DFT results

SrHfGeO5 (C2/c) by hybrid DFT (HSE06) => lattice contribution to the thermal conductivity at 300 K, maximum over all directions (Boltzmann transport, HSE06) 3.84 W m⁻¹ K⁻¹
trigonal barium niobium oxide (Ba5Nb4O15) (P-3m1), temperature: 300 by hybrid DFT (HSE06) => lattice contribution to the thermal conductivity at 300 K, maximum over all directions (Boltzmann transport, HSE06) 2.34 W m⁻¹ K⁻¹, HSE06-BTE average κ_lat at 300 K with no isotope scattering 2.07 W m⁻¹ K⁻¹, fraction of the scattering of heat-carrying phonons arising from four-phonon (4ph) processes in an HSE06 Boltzmann transport calculation at 300 K 10.8 %, κ-weighted median phonon MFP (HSE06, BTE, 300 K) 11.0 nm, a-axis lattice thermal conductivity at 300 K (BTE, HSE06) 2.34 W m⁻¹ K⁻¹, phononic thermal conductivity κ_ph parallel to the crystallographic b axis at 300 K from the BTE at the HSE06 level 2.34 W m⁻¹ K⁻¹
monoclinic neodymium magnesium nickel oxide (Nd2MgNiO6) (P21/c), temperature: 300 by hybrid DFT (HSE06) => lattice contribution to the thermal conductivity at 300 K, maximum over all directions (Boltzmann transport, HSE06) 6.10 W m⁻¹ K⁻¹, HSE06-BTE average κ_lat at 300 K with no isotope scattering 5.57 W m⁻¹ K⁻¹, fraction of the scattering of heat-carrying phonons arising from four-phonon (4ph) processes in an HSE06 Boltzmann transport calculation at 300 K 4.5 %, κ-weighted median phonon MFP (HSE06, BTE, 300 K) 78.1 nm, a-axis lattice thermal conductivity at 300 K (BTE, HSE06) 6.07 W m⁻¹ K⁻¹, phononic thermal conductivity κ_ph parallel to the crystallographic b axis at 300 K from the BTE at the HSE06 level 5.10 W m⁻¹ K⁻¹
monoclinic MgB2O4 (C2/c) by hybrid DFT (HSE06) => lattice contribution to the thermal conductivity at 300 K, maximum over all directions (Boltzmann transport, HSE06) 28.52 W m⁻¹ K⁻¹
cubic RbNiF3 (Pm-3m), temperature: 300, grain: 20 by hybrid DFT (HSE06) (remark: without scattering by spins) => lattice contribution to the thermal conductivity at 300 K, maximum over all directions (Boltzmann transport, HSE06) 4.34 W m⁻¹ K⁻¹, HSE06-BTE average κ_lat at 300 K with no isotope scattering 4.37 W m⁻¹ K⁻¹, a-axis lattice thermal conductivity at 300 K (BTE, HSE06) 4.34 W m⁻¹ K⁻¹, phononic thermal conductivity κ_ph parallel to the crystallographic b axis at 300 K from the BTE at the HSE06 level 4.34 W m⁻¹ K⁻¹, c-axis lattice thermal conductivity at 300 K from the Boltzmann transport equation with HSE06 4.34 W m⁻¹ K⁻¹
tetragonal ordered Ga0.5Al0.5Sb (P-4m2) by hybrid DFT (HSE06) => lattice contribution to the thermal conductivity at 300 K, maximum over all directions (Boltzmann transport, HSE06) 47.57 W m⁻¹ K⁻¹
monoclinic ordered SrSe0.25S0.75 (C2/m) by hybrid DFT (HSE06) => lattice contribution to the thermal conductivity at 300 K, maximum over all directions (Boltzmann transport, HSE06) 6.35 W m⁻¹ K⁻¹
monoclinic Sn2Hg2Sb3P (C2), temperature: 300 by hybrid DFT (HSE06) (remark: without scattering by electrons, k-mesh untested; metallic, and in good metals electrons carry most of the heat; the lattice part leaves out scattering by electrons, so may be too high) => lattice contribution to the thermal conductivity at 300 K, maximum over all directions (Boltzmann transport, HSE06) 1.40 W m⁻¹ K⁻¹, HSE06-BTE average κ_lat at 300 K with no isotope scattering 1.34 W m⁻¹ K⁻¹, a-axis lattice thermal conductivity at 300 K (BTE, HSE06) 1.40 W m⁻¹ K⁻¹, phononic thermal conductivity κ_ph parallel to the crystallographic b axis at 300 K from the BTE at the HSE06 level 1.24 W m⁻¹ K⁻¹, c-axis lattice thermal conductivity at 300 K from the Boltzmann transport equation with HSE06 1.36 W m⁻¹ K⁻¹
orthorhombic ordered Sr0.25Ca0.75O (Cmmm), temperature: 300, grain: 20 by hybrid DFT (HSE06) => lattice contribution to the thermal conductivity at 300 K, maximum over all directions (Boltzmann transport, HSE06) 10.12 W m⁻¹ K⁻¹, HSE06-BTE average κ_lat at 300 K with no isotope scattering 9.21 W m⁻¹ K⁻¹, fraction of the scattering of heat-carrying phonons arising from four-phonon (4ph) processes in an HSE06 Boltzmann transport calculation at 300 K 8.8 %, κ-weighted median phonon MFP (HSE06, BTE, 300 K) 44.7 nm, a-axis lattice thermal conductivity at 300 K (BTE, HSE06) 8.21 W m⁻¹ K⁻¹, phononic thermal conductivity κ_ph parallel to the crystallographic b axis at 300 K from the BTE at the HSE06 level 9.11 W m⁻¹ K⁻¹
MgZn3O4 (Cm) by hybrid DFT (HSE06) => lattice contribution to the thermal conductivity at 300 K, maximum over all directions (Boltzmann transport, HSE06) 36.54 W m⁻¹ K⁻¹
FeSi-type RuGe by hybrid DFT (HSE06) => lattice contribution to the thermal conductivity at 300 K, maximum over all directions (Boltzmann transport, HSE06) 11.70 W m⁻¹ K⁻¹
baddeleyite (ZrO2) by hybrid DFT (HSE06) => lattice contribution to the thermal conductivity at 300 K, maximum over all directions (Boltzmann transport, HSE06) 10.76 W m⁻¹ K⁻¹
tetragonal ZnBeGe2As4 (I-42m) by hybrid DFT (HSE06) => lattice contribution to the thermal conductivity at 300 K, maximum over all directions (Boltzmann transport, HSE06) 32.39 W m⁻¹ K⁻¹
HgCrTeO6 (P312), temperature: 300 by hybrid DFT (HSE06) (remark: without scattering by spins) => lattice contribution to the thermal conductivity at 300 K, maximum over all directions (Boltzmann transport, HSE06) 7.91 W m⁻¹ K⁻¹, HSE06-BTE average κ_lat at 300 K with no isotope scattering 5.33 W m⁻¹ K⁻¹, a-axis lattice thermal conductivity at 300 K (BTE, HSE06) 7.22 W m⁻¹ K⁻¹, phononic thermal conductivity κ_ph parallel to the crystallographic b axis at 300 K from the BTE at the HSE06 level 5.26 W m⁻¹ K⁻¹, c-axis lattice thermal conductivity at 300 K from the Boltzmann transport equation with HSE06 2.87 W m⁻¹ K⁻¹
tetragonal ordered Mg0.5Zn0.5S (P-4m2) by hybrid DFT (HSE06) => lattice contribution to the thermal conductivity at 300 K, maximum over all directions (Boltzmann transport, HSE06) 18.77 W m⁻¹ K⁻¹
BaCu2O2 (I41/amd) by hybrid DFT (HSE06) => lattice contribution to the thermal conductivity at 300 K, maximum over all directions (Boltzmann transport, HSE06) 2.79 W m⁻¹ K⁻¹, HSE06 isotope effect P = κ_pure/κ_nat − 1 on the lattice thermal conductivity at 300 K 0.88 %